Simulation summary

When a short-circuited IrAl(001)/Al0.67Sc0.33N(0001)/IrAl(001) capacitor with a wurtzite film and Ir-terminated electrodes (8 cation planes thick, ordered alloy with zigzag chains of the rarer cation, CsCl-type IrAl strained to fit the film, abrupt single-domain model, polarized from bottom to top, with one N moved from the film's outermost layer into the electrode at the top interface, one per 83 Å², neutral cell, planes counted from the interface that the polarization points away from) is calculated with r2SCAN+rVV10 (remark: not checked against measurements; the electrode is strained by up to 5.7%), the average cation charge from Bader analysis in cation layer 7 is 2.22 e and the average cation charge from Bader analysis in cation layer 8 is 2.12 e.
We ran r2SCAN+rVV10 on FE KNbO3 (tetragonal, P4mm, (001) orientation) contacted on both sides by VN(001) electrodes shorted together (16 cation planes thick, ending in NbO2 below and KO above, rock-salt VN strained to fit the film, started as one domain, polarized away from the top interface, planes counted from the interface that the polarization points away from) (remark: not checked against measurements) and found that its average cation charge from Bader analysis in cation layer 7 is 0.83 e, its average cation charge from Bader analysis in cation layer 8 is 2.84 e, its average cation charge from Bader analysis in cation layer 9 is 0.83 e, its average cation charge from Bader analysis in cation layer 10 is 2.84 e, its average cation charge from Bader analysis in cation layer 11 is 0.83 e and its average cation charge from Bader analysis in cation layer 12 is 2.84 e.
When a short-circuited Mo(110)/Hf0.5Zr0.5O2(001)/Mo(110) capacitor with a polar Pca2_1 film (8-cation-layer film, cation-ordered, strained bcc Mo electrodes matching the film, abrupt single domain, cubic fluorite taken as zero polarization, P pointing from bottom interface to top, one H added between cation planes 6 and 7 from the bottom, 1 per 79 Å², charge-neutral cell, counting starts at the interface P points away from) is calculated with r2SCAN+rVV10 (remark: not checked against measurements), the average cation charge from Bader analysis in cation layer 7 is 2.66 e and the average cation charge from Bader analysis in cation layer 8 is 2.23 e.
We ran r2SCAN+rVV10 on a short-circuited W(110)/Hf0.5Zr0.5O2(001)/W(110) capacitor with a polar Pca2_1 film (8-cation-layer film, cation-ordered, strained bcc W electrodes matching the film, abrupt single domain, cubic fluorite taken as zero polarization, P pointing from bottom interface to top, one O added between cation planes 6 and 7 from the bottom, 1 per 79 Å², charge-neutral cell, counting starts at the interface P points away from) (remark: not checked against measurements; the added atom left the layer that it was put in) and found that its average cation charge from Bader analysis in cation layer 7 is 2.66 e and its average cation charge from Bader analysis in cation layer 8 is 2.36 e.
When a polar Pca2_1 ZrO2(001) slab between two CoAl(110) electrodes held at the same potential (8 cation planes thick, CsCl-type CoAl strained to fit the film, abrupt single-domain model, polarization counted from cubic fluorite, polarized from bottom to top, with one O moved from the film's outermost layer into the electrode at the bottom interface, one per 80 Å², neutral cell, planes counted from the interface that the polarization points away from) is calculated with r2SCAN+rVV10 (remark: not checked against measurements; the electrode is strained by up to 6.5%), the average cation charge from Bader analysis in cation layer 7 is 2.68 e and the average cation charge from Bader analysis in cation layer 8 is 2.38 e.
We ran r2SCAN+rVV10 on a short-circuited Pt(001)/PbZr0.5Ti0.5O3(001)/Pt(001) capacitor with a tetragonal P4mm film (16 cation planes thick, ending in (Zr,Ti)O2 below and PbO above, ordered alloy, fcc Pt strained to fit the film, abrupt single-domain model, polarized toward the top interface, planes counted from the interface that the polarization points away from) (remark: not checked against measurements) and found that its average cation charge from Bader analysis in cation layer 7 is 2.46 e, its average cation charge from Bader analysis in cation layer 8 is 1.40 e, its average cation charge from Bader analysis in cation layer 9 is 2.46 e, its average cation charge from Bader analysis in cation layer 10 is 1.40 e, its average cation charge from Bader analysis in cation layer 11 is 2.46 e and its average cation charge from Bader analysis in cation layer 12 is 1.40 e.
When a shorted capacitor of tetragonal (P4mm) PbTiO3 (001) on SrO-ended SrRuO3(001) and under SrO-ended SrMoO3(001) (17 cation planes thick, ending in TiO2, cubic perovskite SrRuO3 and cubic perovskite SrMoO3 strained to fit the film, abrupt single-domain model, polarized away from the top interface, planes counted from the interface that the polarization points away from) is calculated with r2SCAN+rVV10 (remark: not checked against measurements), the average cation charge from Bader analysis in cation layer 7 is 2.30 e, the average cation charge from Bader analysis in cation layer 8 is 1.43 e, the average cation charge from Bader analysis in cation layer 9 is 2.30 e, the average cation charge from Bader analysis in cation layer 10 is 1.43 e, the average cation charge from Bader analysis in cation layer 11 is 2.30 e and the average cation charge from Bader analysis in cation layer 12 is 1.43 e.